1. 2H-WSe2 (P63/mmc), N on Se's site next to Ta on W's site, 2H polytype, at the measured lattice, charge 0, Cs symmetry: RPBE mean separation of the defect's nitrogen atom from 2 neighbouring tungsten atoms 2.004 Å